DFT results

Ga2GeSe [I-42d] | DFT (r2SCAN) | lattice thermal conductivity in its best direction at 300 K by the Boltzmann equation in r2SCAN 9.93 W/(m K)
Ca2NdNbO6 [Pc] | DFT (r2SCAN) | lattice thermal conductivity in its best direction at 300 K by the Boltzmann equation in r2SCAN 1.69 W/(m K)
orthorhombic BeSiN2 [Pna21], temperature: 300 | DFT (r2SCAN) | lattice thermal conductivity in its best direction at 300 K by the Boltzmann equation in r2SCAN 147.95 W/(m K) | mean lattice thermal conductivity with one isotope of each element at 300 K by the Boltzmann equation in r2SCAN 149.80 W/(m K) | share of the heat-carrying phonons' scattering that is by four-phonon collisions at 300 K by the Boltzmann equation in r2SCAN 1.8 % | free path beyond which half of the heat is carried at 300 K by the Boltzmann equation in r2SCAN 198.4 nm | lattice thermal conductivity along a at 300 K by the Boltzmann equation in r2SCAN 145.16 W/(m K) | lattice thermal conductivity along b at 300 K by the Boltzmann equation in r2SCAN 140.23 W/(m K)
Mg2Ge2As3P [C2] | DFT (r2SCAN) | lattice thermal conductivity in its best direction at 300 K by the Boltzmann equation in r2SCAN 15.38 W/(m K)
GaAlAsP [R3m] | DFT (r2SCAN) | lattice thermal conductivity in its best direction at 300 K by the Boltzmann equation in r2SCAN 51.76 W/(m K) | rise in the lattice thermal conductivity in r2SCAN at 300 K with one isotope of each element 2.76 %
NaS2 [I-42d] | DFT (r2SCAN) | lattice thermal conductivity in its best direction at 300 K by the Boltzmann equation in r2SCAN 0.69 W/(m K)
tetragonal BaWO4 | DFT (r2SCAN) | lattice thermal conductivity in its best direction at 300 K by the Boltzmann equation in r2SCAN 2.63 W/(m K)
Zn2PI [I-42d] | DFT (r2SCAN) | lattice thermal conductivity in its best direction at 300 K by the Boltzmann equation in r2SCAN 1.13 W/(m K)
HgZn3Te4 [Pmn21] | DFT (r2SCAN) | lattice thermal conductivity in its best direction at 300 K by the Boltzmann equation in r2SCAN 2.95 W/(m K)
kesterite Ag2ZnSiS4, temperature: 300 | DFT (r2SCAN) | lattice thermal conductivity in its best direction at 300 K by the Boltzmann equation in r2SCAN 0.79 W/(m K) | mean lattice thermal conductivity with one isotope of each element at 300 K by the Boltzmann equation in r2SCAN 0.73 W/(m K) | share of the heat-carrying phonons' scattering that is by four-phonon collisions at 300 K by the Boltzmann equation in r2SCAN 32.6 % | free path beyond which half of the heat is carried at 300 K by the Boltzmann equation in r2SCAN 9.3 nm | lattice thermal conductivity along a at 300 K by the Boltzmann equation in r2SCAN 0.79 W/(m K) | lattice thermal conductivity along b at 300 K by the Boltzmann equation in r2SCAN 0.79 W/(m K)
jadeite (NaAlSi2O6) [C2/c] | DFT (r2SCAN) | lattice thermal conductivity in its best direction at 300 K by the Boltzmann equation in r2SCAN 12.31 W/(m K)
AgAl5Te8 [P-42m] | r²SCAN+rVV10 | lattice thermal conductivity in its best direction at 300 K by the Boltzmann equation in r2SCAN 3.52 W/(m K)
Cu3PSe4 [I-42m], temperature: 300 | DFT (r2SCAN) | lattice thermal conductivity in its best direction at 300 K by the Boltzmann equation in r2SCAN 3.30 W/(m K) | mean lattice thermal conductivity with one isotope of each element at 300 K by the Boltzmann equation in r2SCAN 3.25 W/(m K) | share of the heat-carrying phonons' scattering that is by four-phonon collisions at 300 K by the Boltzmann equation in r2SCAN 15.8 % | free path beyond which half of the heat is carried at 300 K by the Boltzmann equation in r2SCAN 96.9 nm | lattice thermal conductivity along a at 300 K by the Boltzmann equation in r2SCAN 3.30 W/(m K) | lattice thermal conductivity along b at 300 K by the Boltzmann equation in r2SCAN 3.30 W/(m K)
La2Pd2O7 [Fd-3m] | DFT (r2SCAN) | lattice thermal conductivity in its best direction at 300 K by the Boltzmann equation in r2SCAN 8.92 W/(m K)
spinel MgRh2O4 | DFT (r2SCAN) | lattice thermal conductivity in its best direction at 300 K by the Boltzmann equation in r2SCAN 55.88 W/(m K)
Sc3GeN2 [P-3m1], temperature: 300 | DFT (r2SCAN) (remark: without scattering by electrons; metallic, and in good metals electrons carry most of the heat; the lattice part leaves out scattering by electrons, so may be too high) | lattice thermal conductivity in its best direction at 300 K by the Boltzmann equation in r2SCAN 5.86 W/(m K) | mean lattice thermal conductivity with one isotope of each element at 300 K by the Boltzmann equation in r2SCAN 5.48 W/(m K) | lattice thermal conductivity along a at 300 K by the Boltzmann equation in r2SCAN 5.86 W/(m K) | lattice thermal conductivity along b at 300 K by the Boltzmann equation in r2SCAN 5.86 W/(m K) | lattice thermal conductivity along c at 300 K by the Boltzmann equation in r2SCAN 4.44 W/(m K)